We ran GW (G0W0 from r2SCAN) on MgAlSiP3 in No. 8 and found that its computed band gap is 1.6 eV. We ran HSE06 on Al4Si3O12 in No. 122 and found that its computed band gap is 7.5 eV. When Bi8Zr3Ti5O28 in No. 1 is calculated with HSE06, the computed band gap is 3.9 eV. We ran HSE06 on SrSb2Te10 in No. 20 and found that its computed band gap is 0.9 eV. We ran DD-r2SCANH with spin-orbit coupling on ZrSeS2 in No. 11 and found that its computed band gap is 1.8 eV. We ran r²SCAN on Al7O3(PO4)5 in C2 and found that its computed band gap is 5.8 eV. When SrTa2N4 in No. 173 is calculated with HSE06, the computed band gap is 3.8 eV. When GaRhSe3 in No. 160 is calculated with DD-r2SCANH with spin-orbit coupling, the computed band gap is 1.1 eV. We ran HSE06 on In3W2Se7 in No. 174 and found that its computed band gap is 1.6 eV. We ran r2SCAN+U on Li4MoO5 in P-1 and found that its computed band gap is 3.2 eV. We ran HSE06 on K2MgH4 in I4/mmm and found that its computed band gap is 4.5 eV. We ran HSE06 on Hf3Zr3N8 in No. 59 and found that its computed band gap is 0.7 eV. We ran HSE06 on SnGeSe2 in No. 31 and found that its computed band gap is 0.8 eV. We ran HSE06 on BeWO4 in No. 82 and found that its computed band gap is 6.5 eV. We ran r²SCAN on NaCl-type ScBi and found that its computed band gap is 0.0 eV. When CsPaO3 in R-3 is calculated with HSE06, the computed band gap is 5.5 eV. We ran HSE06 on GaSbTe in No. 62 and found that its computed band gap is 0.9 eV. We ran r2SCAN+rVV10 on Cu2HgSiTe3S in Cm and found that its computed band gap is 0.2 eV. When CaMg2P2 in No. 62 is calculated with DD-RSH-CAM, the computed band gap is 2.5 eV. When Sc5Hf2N7 in Immm is calculated with PBEsol, the computed band gap is 0.0 eV. We ran HSE06 on InSiTe3 in No. 162 and found that its computed band gap is 0.9 eV. We ran r2SCANh on Ag2MgSiS4 in No. 82 and found that its computed band gap is 2.9 eV. We ran r²SCAN on BeB4 in No. 62 and found that its computed band gap is 0.0 eV. When Ni6GeSi in Fm-3m is calculated with r²SCAN, the computed band gap is 0.0 eV. When NaScSe2 in No. 166 is calculated with HSE06, the computed band gap is 2.2 eV. We ran HSEsol on ScAlN2 in No. 33 and found that its computed band gap is 3.9 eV. When Ra2ZrSi2O8 in No. 100 is calculated with HSE06, the computed band gap is 5.9 eV. We ran r2SCANh on Ga3N2O2F11 in No. 15 and found that its computed band gap is 4.7 eV. We ran DD-r2SCANH with spin-orbit coupling on CaCo2GeO6 in R-3 and found that its computed band gap is 5.9 eV. When CaSc2Hf3Pt4Sn3Bi2Te in No. 115 is calculated with r²SCAN, the computed band gap is 0.0 eV. When CaGeN2 in No. 33 is calculated with HSE06, the computed band gap is 4.2 eV. When LiGaO2 in Cm is calculated with HSE06, the computed band gap is 3.5 eV. Experimentally, LiGaO2 (Pna21) has a band gap of 5.2 eV.